Computed values

With DFT-HSE06, we obtain for substitutional nickel on the aluminum site (NiAl) in wurtzite aluminum nitride in P6$_3$mc, No. 186 (charge +1, spin 1, about C3v symmetry, nucleus: N with 4 Al at 1.88 to 1.90 Å, 4.78 Å from the atom with the most spin, mean of 6 alike) (remark: may be spin-contaminated) an isotropic ¹⁴N hyperfine coupling a of 0.68 MHz, an axial ¹⁴N hyperfine coupling b (A∥ = a + 2b) of 0.36 MHz, a quadrupole coupling eQVzz/h of ¹⁴N of 0.07 MHz, a net spin on the atom (in its Voronoi cell) of 0.011 electrons, a net s spin on the atom (in its PAW sphere) of 0.001 electrons and a net p spin on the atom (in its PAW sphere) of 0.008 electrons.